{"formula": "aluminum telluride", "sg": "Cmc2_1", "case": "carriers: holes", "xc": "HSE06", "HSE06 hole effective mass along the lightest direction [mₑ]": 0.29, "HSE06-calculated hole mass mh along the highest-mass direction [mₑ]": 3.20, "assured hole density-of-states effective mass (HSE06) [mₑ]": 0.78, "p-type Fermi surface complexity factor calculated with the HSE06 hybrid functional": 1.5, "assured hole complexity factor calculated with the HSE06 hybrid functional": 1.5, "smallest HSE06 direct gap between the top two valence bands near the band edge [eV]": 0.12}
{"formula": "CuGa3P2S2", "sg": "Pmc2_1", "case": "carriers: holes", "xc": "HSE06", "HSE06 hole effective mass along the lightest direction [mₑ]": 0.42, "HSE06-calculated hole mass mh along the highest-mass direction [mₑ]": 6.23, "assured hole density-of-states effective mass (HSE06) [mₑ]": 1.14, "p-type Fermi surface complexity factor calculated with the HSE06 hybrid functional": 1.4, "assured hole complexity factor calculated with the HSE06 hybrid functional": 1.4, "smallest HSE06 direct gap between the top two valence bands near the band edge [eV]": 0.12}
{"formula": "AgGaSi3H2Cl3", "sg": "P-1", "case": "carriers: holes", "xc": "HSE06", "HSE06 hole effective mass along the lightest direction [mₑ]": 0.31, "assured hole density-of-states effective mass (HSE06) [mₑ]": 1.32, "p-type Fermi surface complexity factor calculated with the HSE06 hybrid functional": 3.8, "assured hole complexity factor calculated with the HSE06 hybrid functional": 3.8, "smallest HSE06 direct gap between the top two valence bands near the band edge [eV]": 0.04}
{"formula": "MgInAlP2Se", "sg": "Pc", "case": "carriers: holes", "xc": "HSE06", "HSE06 hole effective mass along the lightest direction [mₑ]": 0.23, "HSE06-calculated hole mass mh along the highest-mass direction [mₑ]": 37.26, "assured hole density-of-states effective mass (HSE06) [mₑ]": 1.17, "p-type Fermi surface complexity factor calculated with the HSE06 hybrid functional": 3.3, "assured hole complexity factor calculated with the HSE06 hybrid functional": 3.3, "smallest HSE06 direct gap between the top two valence bands near the band edge [eV]": 0.06}
{"formula": "Ga3AlN4", "sg": "Pmn2_1", "case": "carriers: holes", "xc": "HSE06", "HSE06 hole effective mass along the lightest direction [mₑ]": 1.32, "HSE06-calculated hole mass mh along the highest-mass direction [mₑ]": 2.50, "assured hole density-of-states effective mass (HSE06) [mₑ]": 2.23, "p-type Fermi surface complexity factor calculated with the HSE06 hybrid functional": 1.6, "assured hole complexity factor calculated with the HSE06 hybrid functional": 1.6, "smallest HSE06 direct gap between the top two valence bands near the band edge [eV]": 0.01}